According to DFT (r2SCAN), a neutral iron-site vacancy (V_Fe) in AlFeNiTi (F-43m) (32-atom simulation cell, with respect to the elemental phases) (remark: doubtful) has a formation enthalpy of 0.3 eV.

According to PET-OMat-S (machine-learned potential), a neutral Co-on-Rh antisite in RhCo2Ni9 (P4/mmm) (48-atom cell, from the pure elements) has a formation enthalpy of -0.1 eV.

At the hybrid DFT (HSE06) level, a neutral aluminum-site vacancy (V_Al) (13-fold site) in Al16Ru7Ti6 (Fm-3m) (29-atom simulation cell, with respect to the elemental phases) (remark: doubtful: it includes the strain energy of another functional's geometry) shows a formation enthalpy of 2.3 eV.

According to DFT-LDA, a neutral Sr vacancy in Sr2Rh4Sn3Bi (P-4m2) (30-atom cell, from the pure elements) (remark: doubtful: it includes the strain energy of another functional's geometry) has a formation enthalpy of 4.0 eV.

At the DFT (r2SCAN) level, a neutral Rb-on-Cs antisite in CsRbMg2Bi2 (P4mm) (48-atom cell, from the pure elements) shows a formation enthalpy of 0.0 eV.

At the DFT (r2SCAN) level, a neutral carbon interstitial (C_i) in Si6VW2 (C222) (36-atom simulation cell, with respect to the elemental phases) shows a formation enthalpy of 4.5 eV.

According to MACE-MPA-0 (machine-learned potential), neutral copper on the aluminum site (Cu_Al) in AgAl2Cu2Pt3 (Pmmm) (32-atom simulation cell, with respect to the elemental phases) has a formation enthalpy of 1.4 eV.

At the DFT (r2SCAN) level, a neutral cobalt-site vacancy (V_Co) in CoPd2Ti3 (P4/mmm) (24-atom simulation cell, with respect to the elemental phases) (remark: doubtful: it relaxed to a cell whose proportions differ from the given one's by over 8%) shows a formation enthalpy of 1.8 eV.

According to vdW-DF-C09, a neutral antimony interstitial (Sb_i) in ordered In0.75Ga0.25Sb (C2) (24-atom simulation cell, with respect to the elemental phases) (remark: doubtful: it includes the strain energy of another functional's geometry) has a formation enthalpy of 1.2 eV.

According to DFT (PBEsol), a neutral germanium-site vacancy (V_Ge) (site 3 of 4) in ordered Sn0.125Ge0.625Si0.25 (Amm2) (32-atom simulation cell, with respect to the elemental phases) (remark: doubtful: a label or description may not fit the structure that was computed) has a formation enthalpy of 1.2 eV.

At the MACE-MPA-0 (machine-learned potential) level, a neutral Cd vacancy in Rb2MgCdF6 (P4/mmm) (40-atom cell, from the pure elements) shows a formation enthalpy of 6.4 eV.

At the DFT (PBEsol) level, neutral manganese on the magnesium site (Mn_Mg) (next to 1 Bi, 10 Mg and 1 Mn) in BiMg14Mn (P-6m2) (32-atom simulation cell, with respect to the elemental phases) shows a formation enthalpy of 1.0 eV.